Calculations on Al on Sn's site in free-standing monolayer SnO with r²SCAN+rVV10 (remark: such values missed their lab check) yield a transition level above valence band (+1/0) of 2.12 eV, a transition level below conduction band (+1/0) of 1.30 eV and a transition level relative to the vacuum level (+1/0) of -3.73 eV. With DD-r²SCAN, we obtain for the (V_O + Li_Ga) complex in β-Ga2O3 (on the O site with 3 Ga neighbours at a mean 1.91 Å and the Ga site with 6 O neighbours at a mean 2.00 Å, net spin 1 μB at charge -1 and 0 μB at charge -2, in a metastable form at charge -2) (remark: one charge is never the lowest (negative U)) a transition level above valence band (-1/-2) of 4.38 eV and a transition level below conduction band (-1/-2) of 1.16 eV. With r2SCAN, we obtain for C on O's site next to C on O's site in HfZrO4 in Pc (an ordered alloy, in its lowest form at each charge) (remark: its two charges lie on unlike sites or axes; not checked against measurements) a transition level above valence band (+2/0) of 2.63 eV, a pressure coefficient of the transition level's height above the valence band (+2/0) of -1 meV/GPa and a pressure coefficient of the transition level's depth below the conduction band (+2/0) of 14 meV/GPa. With r2SCAN, we obtain for Sn on In's site next to interstitial O in bixbyite In2O3 in Ia-3 (in its lowest form at each charge) (remark: the pair may not be bound; one charge would lose its carrier to a band; not checked against measurements) a transition level above valence band (+2/+1) of -0.23 eV, a pressure coefficient of the transition level's height above the valence band (+2/+1) of -14 meV/GPa and a pressure coefficient of the transition level's depth below the conduction band (+2/+1) of 48 meV/GPa. With HISS, we obtain for interstitial Fe in wurtzite GaN in P63mc (net spin 5 μB at charge +3 and 4 μB at charge +2) (remark: this method missed its lab check) a transition level above valence band (+3/+2) of 0.18 eV and a transition level below conduction band (+3/+2) of 3.88 eV. Calculations on Gd on Hf's site in HfO2 in P42/nmc with HSE06 (remark: the host's gap may be too narrow; set by a bond between the host's own atoms, which hardly bind the guest; not checked against measurements; 4f levels left out) yield a transition level above valence band (+1/-1) of 1.47 eV and a transition level below conduction band (+1/-1) of 4.86 eV. Calculations on Y_Mo+V_Se defect complex in free-standing 2H-MoSe2 single layer with r²SCAN+rVV10 (remark: such values missed their lab check) yield a transition level above valence band (-1/-2) of 1.64 eV, a transition level below conduction band (-1/-2) of -0.07 eV and a transition level relative to the vacuum level (-1/-2) of -3.94 eV. Calculations on the (Sb_Si + C_Si) complex in Si-I (net spin 0 μB at charge +1 and 1 μB at charge 0) with HSE06 (remark: the pair isn't bound at some charges) yield a transition level above valence band (+1/0) of 1.02 eV and a transition level below conduction band (+1/0) of 0.12 eV. Calculations on Y_Mo–H_ad complex in free-standing monolayer 2H-MoS2 with dielectric-dependent range-separated hybrid r²SCAN (remark: the same atoms are lower as another defect; such values missed their lab check) yield a transition level above valence band (+1/0) of 0.41 eV, a transition level below conduction band (+1/0) of 2.34 eV, a transition level relative to the vacuum level (+1/0) of -6.25 eV, a transition level above valence band (0/-1) of 1.30 eV, a transition level below conduction band (0/-1) of 1.45 eV and a transition level relative to the vacuum level (0/-1) of -5.36 eV. Calculations on the point defect Pd_i in CdI2-type HfS2 with G₀W₀@r²SCAN + r²SCAN+rVV10 relaxation energies (remark: a lower state may be missing; less sure for a partly filled d or f shell; a charge may not be stable; not converged with the cell's size; not checked against measurements) yield a transition level above valence band (+1/0) of 0.71 eV. With HSE06, we obtain for the point defect Nb_Ge in α-GeSe (remark: less sure for a partly filled d or f shell) a transition level above valence band (+1/0) of 0.48 eV, a transition level below conduction band (+1/0) of 0.89 eV, a transition level above valence band (0/-1) of 1.23 eV and a transition level below conduction band (0/-1) of 0.13 eV. Calculations on the point defect Ba_Ga in ordered Ga0.875Al0.125As in F-43m, No. 216 (an ordered alloy, on the 24g site with 4 As neighbours at a mean 2.46 Å) with r²SCAN with HSE06 band edges (remark: spin-orbit coupling matters here, and is left out; this method missed its lab check) yield a transition level above valence band (0/-1) of 0.74 eV and a transition level below conduction band (0/-1) of 0.75 eV.